Simulation summary

compound	system	theory	remark	enthalpy of activation at 298 K (one step, relative to separated reactants) [kJ/mol]	activation entropy at 298 K and 1 bar for a single step, relative to separated reactants [J/(mol K)]
gas-phase reaction InMe2(dmp) + NH3 → InMe2(NH2) + NMe2Pr	dmp: 3-dimethylaminopropyl	PBE0-D3(BJ)	not checked against measurements; the barrier from the reactants' complex may be much higher	101.5	-154